Computed values

[r2SCAN+U] BiNi2BP2O10 [P21/m], neutral V_P center, P-rich limit: defect formation energy (no ionic relaxation) = 15.91 eV, net magnetic moment change Δμ = 1 μB
[r2SCAN with HSE06 band edges] ZnRh2Se4 [Fd-3m], Se vacancy: unpaired electron number in the q = +2 state = 0.00, unpaired electron number in the q = +1 state = 1, unpaired electron number in the q = 0 state = 0.00, unpaired electron number in the q = -1 state = 1
[r2SCAN+rVV10] SmBr3 [Cmcm], (001) surface, ending in Br over SmBr: Δz of surface Br (positive away from the slab center) = 0.09 Å
[r2SCAN+rVV10 with HSE06 band edges] CdIn2GeAs4 [I-42m], Y_Cd center, in the growth regime where the defect forms most readily: E_f(q = +1, EF = E_VBM) = 1.30 eV, E_f(q = 0, EF = E_VBM) = 1.76 eV
[DFT-HSE06] ZnBe3Se4 [P-43m], (310) surface, ending in Be (out of Be2Se2) over Se (out of ZnBeSe2), Be2Se (out of Be2Se2), BeSe2 (out of ZnBeSe2) and Be2Se2, from the bulk band edges: VBM depth below vacuum = 6.51 eV
[DFT-r2SCAN] diamond-cubic germanium [Fd-3m], (C_Ge + P_Ge) complex: lowest energy found relative to the nearest-neighbour configuration for defects 4.01 Å apart in charge state +1 = -0.39 eV, lowest energy found relative to the nearest-neighbour configuration for defects 4.71 Å apart in charge state +1 = -0.49 eV, lowest energy found relative to the nearest-neighbour configuration for defects 5.68 Å apart in charge state +1 = -0.44 eV
[DFT-HSE06] SrCu(SeO3)2 [C2/c], (100) surface, O-terminated, with Se beneath, from the bulk band edges: EA = 3.25 eV
[DFT-r2SCAN] tetragonal Heusler Rh2FeSb, (101) surface, terminated by a half layer of Sb, with Rh beneath: surface energy γ = 1.47 J/m^2
[DFT-r2SCAN] LaAl4 [I4/mmm], (112) surface, Al-terminated, with LaAl2 beneath: surface energy γ = 0.77 J/m^2
[r2SCAN with HSE06 band edges] Mg2Pt3O8 [C2/m], C on O's site, site 4i at 0.1 0 0.36, in equilibrium with the phases into which the crystal would decompose (remark: further charges may be stable): E_f(q = 0, EF = E_VBM) = 7.46 eV, E_f(q = -1, EF = E_VBM) = 9.50 eV, E_f(q = -2, EF = E_VBM) = 12.54 eV
[r2SCAN with HSE06 band edges] SrNb2O4 [Pbcm], Cl_O center, Wyckoff position 4d (0.49, 0.65, 0.25), growth conditions most favorable for the defect (remark: further charges may be stable): formation energy for EF in the middle of the band gap = 2.59 eV
[DFT-r2SCAN] EuNi5As3 [Cmcm], (001) surface, terminated by a half layer of Ni, with Ni and As beneath: vacuum work function = 4.52 eV
[DFT-r2SCAN] V4Co5Sb5 [I-4], (312) surface, Co-terminated, with CoSb beneath, from the bulk band edges: VBM depth below vacuum = 4.89 eV
[r2SCAN with HSE06 band edges] BaLa2PtO5 [P4/mbm], V_La center, in the growth regime where the defect forms most readily (remark: further charges may be stable): formation energy for EF in the middle of the band gap = -0.97 eV
[r2SCAN with HSE06 band edges] SrCuSeF [P4/nmm], V_Cu center: acceptor ionization energy (0/-) = 0.11 eV, E_CBM - E(0/-) = 2.38 eV
[r2SCAN+rVV10] Cd2Sn2SbP3 [C2], (001) surface, ending in half a plane of Sb over Cd, from the bulk band edges: EA = 4.17 eV
[r2SCAN+rVV10 with HSE06 band edges] ZnC6H2O4N2·2H2O [P-1], V_N center, chemical potentials set by the host's decomposition products (remark: further charges may be stable): formation energy for EF in the middle of the band gap = 2.02 eV
[r2SCAN+rVV10] Sr6Te3SeS2 [C2/m], (10-1) surface, Sr6Te3SeS2-terminated, with Sr6Te3SeS2 beneath, from the bulk band edges: EA = 2.42 eV
[r2SCAN with HSE06 band edges] AgZn2GaSe4 [I-42m], Ga vacancy (remark: further charges may be stable): E(+/0) - E_VBM = 0.42 eV, donor ionization energy (+/0) = 1.42 eV, acceptor ionization energy (0/-) = 0.61 eV, E_CBM - E(0/-) = 1.23 eV, E(2-/3-) - E_VBM = 1.63 eV, E_CBM - E(2-/3-) = 0.21 eV
[r2SCAN with HSE06 band edges] BaIn2O4 [P21/c], Mg_In center, 4e site (0.08, 0.24, 0.19) (remark: further charges may be stable): ZPL energy for electron capture by the 0 charge state = 1.75 eV, Franck-Condon shift dFC for capture of an electron by a center of charge 0 = 0.62 eV, average phonon energy for electron capture in charge state 0 = 50 meV, lower-bound estimate of the Huang–Rhys parameter S for electron trapping in charge state 0 = 12.5, classical barrier for nonradiative electron capture in the 0 charge state = 0.51 eV, PL band maximum ħω_max for radiative capture of a CBM electron in charge state 0 = 1.13 eV
[r2SCAN+rVV10] LaYSe3 [Pnma], (100) surface, Se-terminated, with Se and La beneath: surface energy γ = 0.58 J/m^2
[r2SCAN+rVV10] InGaSn2S5 [Cmc21]: monolayer IP = 6.05 eV, single-layer electron affinity = 4.14 eV, layer thickness d (between outermost atomic centres) = 12.06 Å, stacking period per layer in the parent crystal = 8.64 Å, shortest interatomic distance between layers = 3.17 Å
[DFT-r2SCAN] Zn2MoO4(TeO3) [P21], (101) surface, O-terminated, with OTe, MoO, 2 O, ZnO2 and Zn beneath, from the bulk band edges: VBM depth below vacuum = 7.77 eV
[r2SCAN with HSE06 band edges] MgZn2Se3 [Cc], H_i center: E(+/-) - E_VBM = 1.60 eV, E_CBM - E(+/-) = 1.18 eV
[DFT-r2SCAN] Nb4CrSi3 [I4/mcm], (100) surface, Nb-terminated, with Si beneath: magnetic moment within the atomic spheres of the uppermost Cr atoms = 2.64 μB
[r2SCAN+rVV10 with HSE06 band edges] BiAl2Se4 [P4/nnc], N_Se center, in the growth regime where the defect forms most readily (remark: further charges may be stable): formation energy for EF in the middle of the band gap = 2.14 eV
[r2SCAN with HSE06 band edges] Ir3Si5 [P21/c], As_Si center, 4e site at (0.45, 0.22, 0.31), most favorable growth conditions for the defect: E_f(q = +1, EF = E_VBM) = 0.10 eV
[r2SCAN with HSE06 band edges] cubic indium oxide, Ru_In center, Wyckoff position 8a (0, 0, 0) (remark: further charges may be stable): E(2+/+) - E_VBM = 1.66 eV, E_CBM - E(2+/+) = 0.94 eV
[DFT-HSE06] lithium sodium carbonate (NaLiCO3) [P1], (001) surface, Na-terminated, with O beneath, from the bulk band edges: EA = -0.78 eV
[DFT-r2SCAN] SnSiF6 [Fm-3m], (111) surface, ending in half a plane of Sn over 3 F: Δz of surface Sn (positive away from the slab center) = -1.43 Å
[DFT-r2SCAN] high-temperature Ru2Ge3, (001) surface, terminated by a half layer of RuGe2, with Ru beneath, from the bulk band edges: VBM depth below vacuum = 4.46 eV
[r2SCAN with HSE06 band edges] YAG (YAG), Ta_Y center, in the growth regime where the defect forms most readily: E_f(q = +2, EF = E_VBM) = -6.15 eV, E_f(q = +1, EF = E_VBM) = -2.59 eV, E_f(q = 0, EF = E_VBM) = 2.40 eV, E_f(q = -1, EF = E_VBM) = 8.49 eV, E_f(q = -2, EF = E_VBM) = 15.65 eV